DFT results

film of cubic CdS(100) on BiOF(001) by r²SCAN+rVV10 => work of separation 0.447 J/m², shortest distance across 2.38 Å, interface dipole 0.481 eV
Pnma IrSi(010) on P4mm BaTiO3(110) by r²SCAN+rVV10 (remark: this method failed a lab check: work of separation) => work of separation 1.61 J/m²
film of hexagonal NbN(10-10) on MgSe(100) by r²SCAN+rVV10 (remark: this method failed a lab check: work of separation) => work of separation 0.356 J/m²
R-3m KTbS2(0001) on P-3m1 HfS2(0001), fit 2 by r²SCAN+rVV10 with HSE06 band edges (remark: 4f levels left out) => valence offset (film less substrate) 1.26 eV, conduction offset (film less substrate) 2.56 eV
film of Au(100) on Dy2O3(110) by r²SCAN+rVV10 => shortest distance across 2.19 Å, interface dipole 1.49 eV
OsAl2(001) covered by SrTiO3(100) by r²SCAN+rVV10 with HSE06 band edges => valence offset (film less substrate) -2.81 eV, conduction offset (film less substrate) -0.513 eV
InAs(110) covered by SiGe(110) by r²SCAN+rVV10 with HSE06 band edges => valence offset (film less substrate) 0.923 eV, conduction offset (film less substrate) 1.64 eV
film of Tb(10-10) on Ga2AsP(001) [zincblende (100)] by r²SCAN+rVV10 (remark: this method failed a lab check: work of separation) => work of separation 2.88 J/m²
La2Hf2O7(110) covered by ZnSe(110) by r²SCAN+rVV10 with HSE06 band edges => valence offset (film less substrate) 2.09 eV, conduction offset (film less substrate) -1.47 eV
P6/mmm ZrB2(10-11) on I-43d Th3P4(110) by r²SCAN+rVV10 with HSE06 band edges (remark: this method failed a lab check: a barrier's change between two metals on one substrate) => electron barrier -0.250 eV, hole barrier 0.797 eV
InSe(0001) (P-6m2) covered by CuBS2(110) by r²SCAN+rVV10 with HSE06 band edges => valence offset (film less substrate) -0.479 eV, conduction offset (film less substrate) 1.16 eV
Ni(001)/rhombohedral trifluoride-type AlF3(11−20) by r²SCAN+rVV10 (remark: this method failed a lab check: a work of adhesion's change between two substrates) => work of separation 0.500 J/m², work of adhesion (at most twice the metal's surface energy) 0.503 J/m², contact angle 146 degrees